Calculated properties

PBE+D3(BJ) run on CdI2-type hafnium(IV) selenide (remark: doubtful: the gap is so narrow that the bands may be inverted) finished: mean electron effective mass = 0.40 electron masses
DFT-PBE run on HfSnO4 (No. 13) finished: mean electron effective mass = 0.43 electron masses
DFT-PBEsol run on Cs2PtC2 (P-3m1), +4.5% uniaxial strain along [0001] finished: mean electron effective mass = 0.42 electron masses
DFT-PBE run on BaSrZrTiO6 (Pmm2), +1.5% uniaxial strain along [001] finished: mean electron effective mass = 0.68 electron masses
DFT-PBE run on MgZnO2 (No. 8), uniaxial strain ε = +3% along [010] finished: mean electron effective mass = 0.26 electron masses
DFT-r2SCAN run on Sc2GaN3 (No. 164), +2.4% biaxial strain parallel to (0001) finished: mean electron effective mass = 0.44 electron masses
DFT-PBEsol run on Ba2ZrSnO6 (No. 123) finished: mean electron effective mass = 0.40 electron masses
DFT-r2SCAN run on ScGaZnO4 (No. 160) finished: mean electron effective mass = 0.36 electron masses
DFT-PBE run on La4MgOS6 (P63mc), +2% uniaxial strain along [0001] (remark: doubtful: the k-points may have missed a band edge, or a crossing of bands) finished: mean electron effective mass = 3.06 electron masses
DFT-PBE run on ScAlN2 (No. 166), +1% biaxial strain parallel to (10-10) (remark: doubtful) finished: mean electron effective mass = 0.37 electron masses
DFT-PBEsol run on MgZn3O4 (No. 156) (remark: doubtful: the differences between the cells may be largely numerical noise or rounding) finished: mean electron effective mass = 0.20 electron masses
DFT-PBE run on monoclinic InGaO3, under 5 GPa finished: mean electron effective mass = 0.21 electron masses
DFT-PBEsol run on Zn3SeTe2 (No. 156) finished: mean electron effective mass = 0.09 electron masses
DFT-PBE run on 2H delafossite copper(I) gallium oxide, +3% biaxial strain parallel to (0001) finished: mean electron effective mass = 0.45 electron masses
DFT-PBEsol run on Sc2InGa2N5 (No. 71) finished: mean electron effective mass = 0.52 electron masses
DFT-PBE run on MgSnSiO5 (No. 38), under uniaxial strain of +2.4% in the [001] direction, other dimensions fixed finished: mean electron effective mass = 0.32 electron masses